Simulation summary

formula & space group & case & theory & remark & result & experiment \\
\hline
half-Heusler MgNiSb & - & - & r2SCAN+rVV10 & - & average DOS within approximately ±0.2 eV of the Fermi level 0.461 states/eV per atom; Fermi velocity averaged over the Fermi surface 6.954 10⁵ m/s & - \\
Sc2PN & P4/mmm & at 3 GPa & DFT (r2SCAN) & - & average DOS within approximately ±0.2 eV of the Fermi level 0.060 states/eV per atom & - \\
orthorhombic NbRuIrCo & Pmmm & under biaxial strain of +1.6% in the (001) plane, other dimensions fixed & DFT (r2SCAN) & - & average DOS within approximately ±0.2 eV of the Fermi level 0.799 states/eV per atom; Fermi velocity averaged over the Fermi surface 4.145 10⁵ m/s; energy difference ΔE with respect to the unstrained lattice 14.02 meV atom⁻¹; mean biaxial stress (tension positive) 9.729 GPa & - \\
OsOCl2 & Immm & - & rVV10 & - & average DOS within approximately ±0.2 eV of the Fermi level 0.235 states/eV per atom; Fermi velocity averaged over the Fermi surface 7.679 10⁵ m/s & - \\
cubic Sc$_{6}$Ga$_{2}$O & Fm$\bar{3}$m & - & hybrid DFT (HSE06) & doubtful: the average over energy may be far from the value at the Fermi level itself, and can even change the other way & average DOS within approximately ±0.2 eV of the Fermi level 0.745 states/eV per atom & - \\
tetragonal Pd$_{2}$Ni & I4/mmm & ε_[001] = +1%, uniaxial & hybrid DFT (HSE06) & - & average DOS within approximately ±0.2 eV of the Fermi level 0.296 states/eV per atom; spin polarization P close to the Fermi level -33.82 %; maximum local spin moment 1.363 μ_B; energy difference ΔE with respect to the unstrained lattice 0.486 meV atom⁻¹; stress along the uniaxial loading direction (positive for tension) 1.240 GPa & - \\
trigonal ZrPt$_{2}$S$_{2}$Se$_{4}$ & P3m1 & - & rVV10 & - & average DOS within approximately ±0.2 eV of the Fermi level 0.142 states/eV per atom & - \\
tetragonal MoNiAl$_{2}$ & P4/mmm & - & DFT (LDA) & - & average DOS within approximately ±0.2 eV of the Fermi level 0.633 states/eV per atom; Fermi velocity averaged over the Fermi surface 2.524 10⁵ m/s & - \\
tetragonal La$_{2}$ScSnN & P4/mmm & - & DFT (r2SCAN) & doubtful: the average over energy may be far from the value at the Fermi level itself, and can even change the other way & average DOS within approximately ±0.2 eV of the Fermi level 0.865 states/eV per atom & - \\
tetragonal BaAgAl$_{3}$ & I4mm & keeping the BaAgGa$_{3}$ lattice & DFT (PBEsol) & - & average DOS within approximately ±0.2 eV of the Fermi level 0.483 states/eV per atom; Drude plasma energy ħω_p averaged over directions 4.828 eV; in-plane Drude plasma frequency 5.084 eV; direction-averaged ρλ 14.03 10⁻¹⁶ Ω m²; basal-plane ρλ 12.31 10⁻¹⁶ Ω m²; c-axis resistivity scaling figure of merit (ρ$_{0λ}$) 19.43 10⁻¹⁶ Ω m² & - \\
cubic perovskite SrFeO3 & Pm-3m & +1.5% biaxial strain in the (110) plane & LDA+SOC & - & average DOS within approximately ±0.2 eV of the Fermi level 0.246 states/eV per atom; maximum local spin moment 2.740 μ_B; maximum on-site orbital magnetic moment (absolute value) 0.020 μ_B & unstrained SrFeO3 (perovskite, Pm-3m): ordered moment = 2.7 μB (for Fe, 77 K, helical spin structure) \\
tetragonal Ta$_{3}$W$_{2}$ & I4/mmm & - & HISS & - & average DOS within approximately ±0.2 eV of the Fermi level 0.730 states/eV per atom & - \\
tetragonal AgZr$_{6}$Al & P4/mmm & keeping the MgZr$_{6}$Al lattice & BEEF-vdW & - & average DOS within approximately ±0.2 eV of the Fermi level 1.031 states/eV per atom & - \\
cubic V$_{6}$IrAu & Pm$\bar{3}$ & - & DFT (LDA) & - & average DOS within approximately ±0.2 eV of the Fermi level 1.081 states/eV per atom & - \\
tetragonal Ga$_{4}$AsBi$_{3}$ & I$\bar{4}$2m & - & hybrid DFT (HSE06) & - & average DOS within approximately ±0.2 eV of the Fermi level 0.013 states/eV per atom & - \\
monoclinic LiO$_{8}$ & Cm & sheared by +1.5% between the [010] and [100] axes & AM05 & - & average DOS within approximately ±0.2 eV of the Fermi level 0.291 states/eV per atom & - \\
orthorhombic RhIrNi$_{2}$Al$_{4}$ & Pmm2 & - & DFT (r2SCAN) & - & average DOS within approximately ±0.2 eV of the Fermi level 0.396 states/eV per atom & - \\
orthorhombic La$_{3}$CuGe$_{3}$ & Imm2 & -2% (001) biaxial strain & r2SCAN+SOC & - & average DOS within approximately ±0.2 eV of the Fermi level 0.748 states/eV per atom & - \\
Nb2AlC & R-3m & - & rMS-RPBEl & - & average DOS within approximately ±0.2 eV of the Fermi level 0.568 states/eV per atom; Fermi velocity averaged over the Fermi surface 4.079 10⁵ m/s & - \\
orthorhombic Ti$_{3}$NiPd$_{2}$Ge$_{3}$ & Amm2 & ε = +4.5% along [100], all other strain components zero & hybrid DFT (HSE06) & - & average DOS within approximately ±0.2 eV of the Fermi level 0.314 states/eV per atom; energy difference ΔE with respect to the unstrained lattice 20.71 meV atom⁻¹; stress along the uniaxial loading direction (positive for tension) 9.687 GPa & - \\
hexagonal MoGaB$_{4}$ & P6/mmm & - & rSCAN & - & average DOS within approximately ±0.2 eV of the Fermi level 0.362 states/eV per atom & - \\
rhombohedral MnFeF$_{6}$ & R$\bar{3}$ & - & DFT (PBEsol) & not the ground state & average DOS within approximately ±0.2 eV of the Fermi level 0.714 states/eV per atom; spin polarization P close to the Fermi level -34.86 %; isotropic shear modulus μ (Hill approximation) 24.75 GPa; Hill-averaged Young's modulus 46.08 GPa; C$_{11}$ 49.34 GPa; C$_{12}$ -28.04 GPa & - \\
orthorhombic NbMo$_{5}$ & Cmmm & - & WC & - & average DOS within approximately ±0.2 eV of the Fermi level 0.545 states/eV per atom & - \\
cubic ordered Ba$_{0.5}$Ca$_{0.5}$NbO$_{3}$ & Fm$\bar{3}$m & at 7.5 GPa & r2SCAN+SOC & - & average DOS within approximately ±0.2 eV of the Fermi level 0.231 states/eV per atom & - \\